Computed values

formula & symmetry & case & method & remark & result \\
\hline
trigonal Rb$_3$Cr$_2$SnBr$_9$ & P$\bar{3}$m1, trigonal & - & HSE & - & magnitude of the largest Cr magnetic moment within atomic spheres 3.74 μB \\
monoclinic KCa$_2$CeBr$_8$ & P2/m, monoclinic & - & r²SCAN+U shifted to the HSE06 gap & - & refractive index n (λ → ∞) 1.65; ε$_{inf}$ 2.71; n at 589 nm 1.66; Δn(λ → ∞) 0.025; Δn at 589 nm 0.027; Abbe number V$_d$ 50 \\
orthorhombic Ta$_3$S$_2$ & Aem2, orthorhombic & conduction-band electrons & r²SCAN with spin–orbit coupling & The undoped crystal's own electrons and holes change the coefficient by 10 μV/K or more up to 10²⁰ per cm³ at 300 K, up to 10²⁰ at 600 K and up to 10²¹ at 900 K, and the second set's often at heavier doping and lower temperature too. Those values, of which some even have their sign reversed, hang on the overlap, and on giving electrons and holes the same relaxation time. r2SCAN can close a real gap & 300 K Seebeck coefficient when doped to 1e+18 carriers per cubic centimeter 5 μV/K; 300 K Seebeck coefficient when doped to 1e+19 carriers per cubic centimeter 0 μV/K \\
orthorhombic Pd$_6$Cu$_5$Au & Cmmm, orthorhombic & - & r²SCAN & - & electric field gradient V$_{zz}$ at Au -0.72 ×10²¹ V/m²; Au quadrupolar asymmetry parameter η$_Q$ 0.15; size of the Au NMR quadrupolar coupling C$_Q$ 9.51 MHz; highest ν$_{NQR}$(Au) 4.77 MHz \\
monoclinic Pt$_2$AgAu & C2/m, monoclinic & - & r²SCAN & - & size of the Au NMR quadrupolar coupling C$_Q$ 95.5 MHz; highest ν$_{NQR}$(Au) 49.7 MHz \\
hexagonal ruthenium(III) bromide & P6$_3$/mcm, hexagonal & - & r²SCAN & - & T$_{CW}$ 13 K \\
tetragonal PrIrIn$_5$ & P4/mmm, tetragonal & 193Ir Mössbauer spectrum & r²SCAN & - & Mössbauer quadrupole splitting of iridium 0.38 mm/s; electric field gradient V$_{zz}$ at Ir 2.50 ×10²¹ V/m²; Ir quadrupolar asymmetry parameter η$_Q$ 0.00 \\
tetragonal Fe$_6$IrSi & P4/mmm, tetragonal & - & r²SCAN with spin–orbit coupling & - & orbital magnetic moment of iridium with spins along c 0.091 μB; orbital magnetic moment of silicon with spins along c -0.002 μB; orbital magnetic moment of iridium with spins along [110] 0.098 μB; orbital magnetic moment of silicon with spins along [110] -0.004 μB \\